{"compound": "amorphous In-Ga-Zn-O (In:Ga:Zn = 2:1:3)", "system": "Ga atom (bonded to 4 O at 1.82 to 1.92 Å), quenched structure 7, no defects", "method": "LAK on r²SCAN geometries", "remark": "such values missed their lab check; a learned potential made the glass", "⁷¹Ga C_Q [MHz]": 21.1}
{"compound": "amorphous In-Ga-Zn-O (In:Ga:Zn = 3:1:1)", "system": "Ga atom (bonded to 4 O; 3.79 Å from the defect) at an O vacancy with one H 2.9 Å away (charge -1; as H on metal; the missing O was bonded to 2 In, 1 Ga and 1 Zn; the metals nearest to the vacant site are Ga at 1.4 Å, In at 2.0 Å, In at 2.2 Å, Zn at 2.4 Å and Ga at 3.2 Å)", "method": "r²SCAN", "remark": "such values missed their lab check; a learned potential made the glass; the structure isn't a minimum in HSE06; it may ionize in a larger cell; metals trap two of the electrons, and in HSE06 such forms are almost never as stable as charge +1", "⁷¹Ga C_Q [MHz]": -11.8, "EFG tensor asymmetry": 0.48}
{"compound": "amorphous In-Ga oxide (In:Ga = 2:1)", "system": "Ga atom (bonded to 4 O; 3.23 Å from the defect) at an O vacancy with one H 2.6 Å away (charge -1; as H on metal; the missing O was bonded to 2 In and 1 Ga; the metals nearest to the vacant site are In at 1.4 Å, In at 1.9 Å, Ga at 2.2 Å, In at 3.4 Å and In at 3.4 Å)", "method": "HSE06 on r²SCAN geometries", "remark": "such values missed their lab check; a learned potential made the glass; metals trap two of the electrons, and in HSE06 such forms are almost never as stable as charge +1", "⁷¹Ga C_Q [MHz]": 22.9}
{"compound": "amorphous Ga2O3", "system": "Ga atom (bonded to 6 O; 2.43 Å from the defect) at interstitial H (charge +1; as a hydroxyl; nearest metals Ga at 2.4 Å, Ga at 2.4 Å, Ga at 2.5 Å, Ga at 2.5 Å and Ga at 2.6 Å)", "method": "r²SCAN", "remark": "such values missed their lab check; a learned potential made the glass", "⁷¹Ga C_Q [MHz]": -18.4, "EFG tensor asymmetry": 0.79}
{"compound": "amorphous In-Ga oxide (In:Ga = 1:2)", "system": "Ga atom (bonded to 4 O; 3.62 Å from the defect) at an O vacancy (charge +2; the missing O was bonded to 3 Ga; nearest metals Ga at 1.9 Å, Ga at 2.2 Å, Ga at 2.6 Å, In at 2.8 Å and Ga at 3.1 Å)", "method": "r²SCAN", "remark": "such values missed their lab check; a learned potential made the glass; includes a lasting rearrangement of the glass", "⁷¹Ga C_Q [MHz]": 12.4, "EFG tensor asymmetry": 0.76}
{"compound": "amorphous gallium zinc oxide with an atomic Ga:Zn ratio of 1:1", "system": "Ga atom (bonded to 3 O and 1 H; to 4 O without the defect; 1.80 Å from the defect) at an O vacancy holding two H (charge +2; as one H on metal and a hydroxyl; the missing O was bonded to 2 Ga and 1 Zn; nearest metals Ga at 1.9 Å, Ga at 1.9 Å, Ga at 3.5 Å, Zn at 3.8 Å and Ga at 3.8 Å)", "method": "r²SCAN", "remark": "such values missed their lab check; a learned potential made the glass; includes a lasting rearrangement of the glass", "⁷¹Ga C_Q [MHz]": 24.6, "EFG tensor asymmetry": 0.56}
{"compound": "amorphous In-Ga-Zn-O (In:Ga:Zn = 1:4:1)", "system": "Ga atom (bonded to 4 O; 2.82 Å from the defect) at an O vacancy holding two H (charge 0; as two H on metals; the missing O was bonded to 2 Ga and 1 Zn; nearest metals Ga at 1.8 Å, Ga at 2.4 Å, Zn at 2.6 Å, Ga at 3.0 Å and Ga at 3.6 Å)", "method": "HSE06 on r²SCAN geometries", "remark": "such values missed their lab check; a learned potential made the glass; includes a lasting rearrangement of the glass", "⁷¹Ga C_Q [MHz]": -17.1}
{"compound": "amorphous In-Ga oxide (In:Ga = 1:1)", "system": "Ga atom (bonded to 4 O; to 5 O without the defect; 2.95 Å from the defect) at an O vacancy holding one H (charge -1; as H on metal; the missing O was bonded to 1 In and 2 Ga; nearest metals Ga at 1.7 Å, In at 2.0 Å, Ga at 3.0 Å, Ga at 3.5 Å and Ga at 3.5 Å)", "method": "r²SCAN", "remark": "such values missed their lab check; a learned potential made the glass; it may ionize in a larger cell; metals trap two of the electrons, and in HSE06 such forms are almost never as stable as charge +1; includes a lasting rearrangement of the glass", "⁷¹Ga C_Q [MHz]": -10.1, "EFG tensor asymmetry": 0.50}
{"compound": "amorphous gallium zinc oxide with an atomic Ga:Zn ratio of 1:2", "system": "Ga atom (bonded to 4 O; 2.63 Å from the defect) at an O vacancy holding two H (charge +2; as one H on metal and a hydroxyl; the missing O was bonded to 4 Zn; nearest metals Zn at 1.8 Å, Zn at 1.9 Å, Zn at 2.1 Å, Zn at 2.4 Å and Zn at 3.4 Å)", "method": "r²SCAN", "remark": "such values missed their lab check; a learned potential made the glass", "⁷¹Ga C_Q [MHz]": 13.1, "EFG tensor asymmetry": 0.58}
{"compound": "amorphous indium gallium oxide with an atomic In:Ga ratio of 1:5", "system": "Ga atom (bonded to 5 O; 3.67 Å from the defect) at an O vacancy (charge 0; the missing O was bonded to 3 Ga; nearest metals Ga at 1.5 Å, Ga at 2.0 Å, Ga at 2.1 Å, In at 3.5 Å and Ga at 3.7 Å)", "method": "r²SCAN", "remark": "such values missed their lab check; a learned potential made the glass", "⁷¹Ga C_Q [MHz]": 15.4, "EFG tensor asymmetry": 0.89}
{"compound": "amorphous gallium zinc oxide with an atomic Ga:Zn ratio of 5:1", "system": "Ga atom (bonded to 5 O; 3.34 Å from the defect) at interstitial H (charge +1; as a hydroxyl; nearest metals Ga at 2.4 Å, Ga at 2.5 Å, Ga at 2.9 Å, Ga at 3.0 Å and Ga at 3.0 Å)", "method": "HSE06 on r²SCAN geometries", "remark": "such values missed their lab check; a learned potential made the glass", "⁷¹Ga C_Q [MHz]": 5.2}
{"compound": "a-InGaZnO4 cooled at a rate of 3 × 10¹² K/s", "system": "Ga atom (with a share of the trapped electrons; neighbours O at 1.86, 1.87 and 1.91 Å; nearest metal In at 2.64 Å; 2.58 Å from the defect) at an O vacancy holding one H (charge -1; as H on metal; the missing O was bonded to 1 In, 1 Ga and 1 Zn; nearest metals Zn at 1.7 Å, In at 2.0 Å, Ga at 2.6 Å, Ga at 3.4 Å and Ga at 3.6 Å)", "method": "HSE06 on r²SCAN geometries", "remark": "such values missed their lab check; a learned potential made the glass; metals trap two of the electrons, and in HSE06 such forms are almost never as stable as charge +1", "⁷¹Ga C_Q [MHz]": 30.0, "EFG tensor asymmetry": 0.09}
{"compound": "amorphous In-Ga-Zn-O (In:Ga:Zn = 1:2:1)", "system": "Ga atom (bonded to 4 O; 3.06 Å from the defect) at an O vacancy holding two H (charge 0; as two H on metals; the missing O was bonded to 1 In, 1 Ga and 1 Zn; nearest metals Zn at 1.8 Å, Ga at 2.1 Å, In at 2.6 Å, Ga at 3.1 Å and Ga at 3.2 Å)", "method": "LAK on r²SCAN geometries", "remark": "such values missed their lab check; a learned potential made the glass; the sign means little, as η is near 1", "⁷¹Ga C_Q [MHz]": 18.9}
{"compound": "amorphous gallium zinc oxide with an atomic Ga:Zn ratio of 2:1", "system": "Ga atom (neighbours O at 1.88, 1.89, 1.91 and 2.34 Å; H at 1.58 Å; nearest metal Zn at 2.75 Å; 1.58 Å from the defect) at interstitial H (charge -1; as H on metal; nearest metals Ga at 1.6 Å, Zn at 1.9 Å, Ga at 3.0 Å, Ga at 3.3 Å and Ga at 3.6 Å)", "method": "HSE06 on r²SCAN geometries", "remark": "such values missed their lab check; a learned potential made the glass; usually not the lowest form at this charge; includes a lasting rearrangement of the glass", "⁷¹Ga C_Q [MHz]": -16.3, "EFG tensor asymmetry": 0.72}
{"compound": "amorphous In-Ga-Zn oxide (In:Ga:Zn = 2:3:1)", "system": "Ga atom (bonded to 4 O; to 5 O without the defect; 3.93 Å from the defect) at interstitial H (charge -1; as H on metal; nearest metals In at 1.8 Å, Zn at 1.9 Å, Ga at 2.3 Å, In at 2.6 Å and In at 3.5 Å)", "method": "r²SCAN", "remark": "such values missed their lab check; a learned potential made the glass; usually not the lowest form at this charge; includes a lasting rearrangement of the glass", "⁷¹Ga C_Q [MHz]": 20.1, "EFG tensor asymmetry": 0.38}
{"compound": "amorphous In-Ga-Zn-O (In:Ga:Zn = 1:3:6)", "system": "Ga atom (bonded to 4 O; 2.81 Å from the defect) at an O vacancy holding one H (charge -1; as H on metal; the missing O was bonded to 1 Ga and 3 Zn; nearest metals Zn at 1.5 Å, Ga at 1.7 Å, Zn at 2.0 Å, Zn at 2.3 Å and Ga at 3.5 Å)", "method": "r²SCAN", "remark": "such values missed their lab check; a learned potential made the glass; metals trap two of the electrons, and in HSE06 such forms are almost never as stable as charge +1", "⁷¹Ga C_Q [MHz]": 13.2, "EFG tensor asymmetry": 0.61}
{"compound": "amorphous gallium zinc oxide with an atomic Ga:Zn ratio of 1:5", "system": "Ga atom (bonded to 4 O; 3.68 Å from the defect) at an O vacancy holding one H (charge -1; as H on metal; the missing O was bonded to 1 Ga and 3 Zn; nearest metals Ga at 1.6 Å, Zn at 1.8 Å, Zn at 2.1 Å, Zn at 2.7 Å and Ga at 3.2 Å)", "method": "r²SCAN", "remark": "such values missed their lab check; a learned potential made the glass; metals trap two of the electrons, and in HSE06 such forms are almost never as stable as charge +1", "⁷¹Ga C_Q [MHz]": -11.3, "EFG tensor asymmetry": 0.40}
{"compound": "amorphous indium gallium oxide with an atomic In:Ga ratio of 3:1", "system": "Ga atom (bonded to 4 O at 1.82 to 1.89 Å) (the lower in coupling of 2 such), quenched structure 6, no defects", "method": "LAK on r²SCAN geometries", "remark": "such values missed their lab check; a learned potential made the glass", "⁷¹Ga C_Q [MHz]": 13.4}
{"compound": "amorphous In-Ga-Zn oxide (In:Ga:Zn = 3:2:1)", "system": "Ga atom (bonded to 4 O; 3.26 Å from the defect) at an O vacancy holding one H (charge +1; as H on metal; the missing O was bonded to 4 In; nearest metals In at 2.0 Å, In at 2.2 Å, In at 2.2 Å, In at 2.3 Å and Ga at 3.3 Å)", "method": "r²SCAN", "remark": "such values missed their lab check; a learned potential made the glass", "⁷¹Ga C_Q [MHz]": -18.6, "EFG tensor asymmetry": 0.89}